Crystal & System & Method & Remark & Dopant or impurity segregation energy, bulk Rh substitutional site as zero (negative if trapped) [eV] \\
\hline
fcc Rh symmetric tilt Σ5 (310)/[001] GB with Ni solute & Rh-site substitution, d = 0.6 Å from the GB plane, GB area per solute 0.91 nm² & DFT (r2SCAN) & this method missed its lab check & -0.06 \\